Calculated properties

Task: estimate the r²SCAN result for oxygen vacancy in amorphous indium–gallium–zinc oxide (In:Ga:Zn atomic ratio 1:3:2) (168-atom supercell, sample 1, EF at the CBM, referenced to ½O2) (remark: a learned potential made the glass; not checked against measurements; corrected for the glass's own relaxation).
Answer: formation energy of the most favorable site in the +2 charge state 2.44 eV

Task: estimate the LAK on r2SCAN geometries result for an In atom (bonded to 5 O; 3.40 Å from the defect) at interstitial H (charge -1; as H on metal; nearest metals Zn at 1.6 Å, Zn at 2.0 Å, Zn at 2.6 Å, Ga at 3.1 Å and Ga at 3.2 Å) in amorphous InGaZnO4 of low density (5.53 g/cm³) (remark: such values missed their lab check, which had only other elements; a learned potential made the glass; usually not the lowest form at this charge).
Answer: indium-115 quadrupolar coupling C_Q 116 MHz